First-principles data

the gas-phase dissociation WOCl4(AsH3) → WOCl3(AsH3) + Cl / B2GP-PLYP-D3(BJ)//ωB97X-D3(BJ) (remark: not checked against measurements) / 0 K bond dissociation energy: 2.68 eV
reaction W(CF3)Cl5(g) → WCl5(g) + CF3(g) / B2GP-PLYP-D3(BJ)//ωB97X-D3(BJ) (remark: not checked against measurements) / 0 K bond dissociation energy: 1.03 eV
reaction Ni(CO)3(NH3)(g) → Ni(CO)2(NH3)(g) + CO(g) / PBE0-D3(BJ)//ωB97X-D3(BJ) (remark: not checked against measurements) / 0 K bond dissociation energy: 1.13 eV
reaction VCl3(SH)(g) → VCl3(g) + SH(g) / ωB97M-V//ωB97X-D3(BJ) (remark: not checked against measurements; unsure, as CCSD(T) disagrees) / 0 K bond dissociation energy: 2.02 eV
FeOCl2 → FeCl2 + O (gas phase) / CCSD(T)//ωB97X-D3(BJ) (remark: not checked against measurements; some of this molecule's thresholds have a large triples correction) / 0 K bond dissociation energy: 2.42 eV
the gas-phase dissociation Sc(NCO)3 → Sc(NCO)2 + NCO / B2GP-PLYP-D3(BJ)//ωB97X-D3(BJ) (remark: not checked against measurements) / 0 K bond dissociation energy: 5.42 eV
gas-phase dissociation Ir(Me-amd)(cod) → Ir(Me-amd) + cod, Me-amd: N,N'-dimethylacetamidinato, cod: 1,5-cyclooctadiene / B2GP-PLYP-D3(BJ)//ωB97X-D3(BJ) (remark: not checked against measurements) / 0 K bond dissociation energy: 5.32 eV
gas-phase dissociation Nb(OMe) → Nb + OCH3 / r²SCAN-D4//ωB97X-D3(BJ) (remark: not checked against measurements) / 0 K bond dissociation energy: 4.07 eV
the gas-phase dissociation ScHCl2 → ScHCl + Cl / r²SCAN-D4//ωB97X-D3(BJ) (remark: not checked against measurements) / 0 K bond dissociation energy: 5.27 eV
gas-phase dissociation SiH2(NEt2) → SiH(NEt2) + H / ωB97M-V//ωB97X-D3(BJ) (remark: not checked against measurements) / 0 K bond dissociation energy: 2.03 eV
the gas-phase dissociation InH(OiPr) → In(OiPr) + H / ωB97M-V//ωB97X-D3(BJ) (remark: not checked against measurements) / 0 K bond dissociation energy: 0.91 eV
reaction In(SH)3(g) → In(SH)2(g) + SH(g) / B2GP-PLYP-D3(BJ)//ωB97X-D3(BJ) (remark: not checked against measurements) / 0 K bond dissociation energy: 3.01 eV
gas-phase dissociation IrMe(CO)2 → Ir(CO)2 + CH3 / ωB97M-V//ωB97X-D3(BJ) (remark: not checked against measurements) / 0 K bond dissociation energy: 2.24 eV
gas-phase dissociation HfCl(OMe) → HfCl + OCH3 / r²SCAN-D4//ωB97X-D3(BJ) (remark: not checked against measurements; the spin-orbit correction may lower a closed shell slightly too much) / 0 K bond dissociation energy: 5.28 eV
NiI2 → NiI + I (gas phase) / PBE0-D3(BJ)//ωB97X-D3(BJ) (remark: not checked against measurements) / 0 K bond dissociation energy: 2.55 eV
OsH4 → OsH3 + H (gas phase) / r²SCAN-D4//ωB97X-D3(BJ) (remark: not checked against measurements) / 0 K bond dissociation energy: 3.01 eV
reaction RuH2(CO)4(g) → RuH2(CO)3(g) + CO(g) / B2GP-PLYP-D3(BJ)//ωB97X-D3(BJ) (remark: not checked against measurements) / 0 K bond dissociation energy: 1.67 eV
the gas-phase dissociation GeH2Br2 → GeHBr2 + H / ωB97M-V//ωB97X-D3(BJ) (remark: not checked against measurements) / 0 K bond dissociation energy: 3.30 eV
gas-phase dissociation AuMe(PF3) → Au(PF3) + CH3 / ωB97M-V//ωB97X-D3(BJ) (remark: not checked against measurements) / 0 K bond dissociation energy: 3.33 eV
the gas-phase dissociation OsOCl3 → OsOCl2 + Cl / r²SCAN-D4//ωB97X-D3(BJ) (remark: not checked against measurements) / 0 K bond dissociation energy: 2.88 eV
the gas-phase dissociation SeO2Br2 → SeOBr2 + O / B2GP-PLYP-D3(BJ)//ωB97X-D3(BJ) (remark: not checked against measurements) / 0 K bond dissociation energy: 2.19 eV
reaction Cr(PF3)3(g) → Cr(PF3)2(g) + PF3(g) / ωB97M-V//ωB97X-D3(BJ) (remark: not checked against measurements; a ground state's spin is unsure) / 0 K bond dissociation energy: 0.94 eV
reaction NbF5(CO)(g) → NbF5(g) + CO(g) / B2GP-PLYP-D3(BJ)//ωB97X-D3(BJ) (remark: not checked against measurements) / 0 K bond dissociation energy: 0.36 eV
gas-phase dissociation ZrMe(OMe) → ZrMe + OCH3 / PBE0-D3(BJ)//ωB97X-D3(BJ) (remark: not checked against measurements; a ground state's spin is unsure) / 0 K bond dissociation energy: 4.94 eV